Computed values

solid Ga(CH2tBu)(acac)(Me) (CH2tBu has SMILES CC(C)(C)[CH2-]) (molecular crystal, P21/c symmetry, primitive-cell Z = 4, hypothetical structure with the In analogue as template) was studied in PBE0-D4//rev-vdW-DF2 (remark: the same calculation in rev-vdW-DF2 missed its lab check on differences between like compounds), where its energy of sublimation in the static-lattice approximation equals 82.2 kJ/mol, its heat of sublimation at 298 K (approximated as static energy − 2RT) equals 77.3 kJ/mol and its ΔE_disp (D4 part of the static sublimation energy) equals 94.7 kJ/mol.
Within PBE0-D4//rev-vdW-DF2, the sublimation 1/2 Ga2(NiPr2)2H4(s) → GaC6H16N(g) (molecular crystal, space group C2/c, 2 formula units per primitive cell, hypothetical packing copied from the Al analogue) (remark: the same calculation in rev-vdW-DF2 missed its lab check on differences between like compounds) is found to have an energy of sublimation in the static-lattice approximation of 128.4 kJ/mol and an enthalpy change on sublimation at 298 K of 121.9 kJ/mol.
solid Co(C8H12)(C7H7O) (C8H12 has SMILES CC1=C(C)C(C)=C1C, C7H7O has SMILES CC([O-])=C1C=CC=C1) (molecular solid, P-1, 2 f.u. per primitive cell) was studied in r2SCAN+rVV10//rev-vdW-DF2 (remark: the same calculation in rev-vdW-DF2 missed its lab check on differences between like compounds), where its energy of sublimation in the static-lattice approximation equals 115.4 kJ/mol and its heat of sublimation at 298 K (approximated as static energy − 2RT) equals 110.4 kJ/mol.
Within PBE0-D4//rev-vdW-DF2, the sublimation Cu2(C12H30N5Si2)2(s) → Cu2(C12H30N5Si2)2(g) (C12H30N5Si2 has SMILES CN(C)C(=N[Si](C)(C)C)N=C([N-][Si](C)(C)C)N(C)C) (molecular solid, C2/c, 2 f.u. per primitive cell) (remark: the same calculation in rev-vdW-DF2 missed its lab check on differences between like compounds) is found to have an energy of sublimation in the static-lattice approximation of 153.3 kJ/mol, a heat of sublimation at 298 K (approximated as static energy − 2RT) of 148.3 kJ/mol and a ΔE_disp (D4 part of the static sublimation energy) of 180.0 kJ/mol.
Within PBE0-D4//rev-vdW-DF2, solid Si6O7Cl10 (SMILES Cl[Si]1(Cl)O[Si](Cl)(Cl)O[Si]2(Cl)O[Si](Cl)(Cl)O[Si](Cl)(Cl)O[Si](Cl)(O1)O2) (molecular solid, P21/m, 2 f.u. per primitive cell) (remark: the same calculation in rev-vdW-DF2 missed its lab check on differences between like compounds) is found to have an energy of sublimation in the static-lattice approximation of 165.3 kJ/mol, a heat of sublimation at 298 K (approximated as static energy − 2RT) of 160.3 kJ/mol and a ΔE_disp (D4 part of the static sublimation energy) of 194.4 kJ/mol.
the sublimation 1/2 Ga2(C6H14NO)2(Me)4(s) → GaC8H20NO(g) (C6H14NO has SMILES CNCC(C)(C)C[O-]) (molecular crystal, P21/c symmetry, primitive-cell Z = 2, hypothetical structure with the Al analogue as template) was studied in r2SCAN+rVV10//rev-vdW-DF2 (remark: the same calculation in rev-vdW-DF2 missed its lab check on differences between like compounds), where its energy of sublimation in the static-lattice approximation equals 114.6 kJ/mol and its heat of sublimation at 298 K (approximated as static energy − 2RT) equals 109.7 kJ/mol.
Within PBE0-D4//rev-vdW-DF2, solid In(C9H19N)(C3HF6O)3 (C9H19N has SMILES CC1(C)CCCC(C)(C)N1, C3HF6O has SMILES [O-]C(C(F)(F)F)C(F)(F)F) (molecular solid, P21/c, 4 f.u. per primitive cell) (remark: the same calculation in rev-vdW-DF2 missed its lab check on differences between like compounds) is found to have an energy of sublimation in the static-lattice approximation of 117.1 kJ/mol, an enthalpy change on sublimation at 298 K of 112.0 kJ/mol and a ΔE_disp (D4 part of the static sublimation energy) of 114.6 kJ/mol.
the sublimation 1/2 Hf2(dmap)2(OiPr)6(s) → HfC14H33NO4(g) (hypothetical molecular crystal built by substitution in the Zr analogue's structure, P-1, 2 f.u. in the primitive cell, crystallographic disorder replaced by an ordered arrangement) was studied in r2SCAN-D4//rev-vdW-DF2 (remark: the same calculation in rev-vdW-DF2 missed its lab check on differences between like compounds), where its energy of sublimation in the static-lattice approximation equals 155.1 kJ/mol and its heat of sublimation at 298 K (approximated as static energy − 2RT) equals 150.2 kJ/mol.